Computed values

Q: What does ωB97M-V//r²SCAN+rVV10 with a CCSD(T) cluster correction give for the reaction O-H* + SiH3(NSi2H6) → O-SiH2(NSi2H6)* + H2 (first ligand exchange) on amorphous SiO2 surface with an OH density of 4.1 nm⁻² (1.45 nm² cell) (remark: r2SCAN+rVV10 missed its lab check on barriers; one patch of a glass that a learned potential made)?
A: The transition-state energy relative to the adsorbed state is 1.78 eV, the transition-state energy relative to the separated reactants is 1.01 eV, the backward barrier from the adsorbed products is 2.47 eV and the effective energy barrier including the desorption step (largest climb from any state to any later state) is 1.78 eV.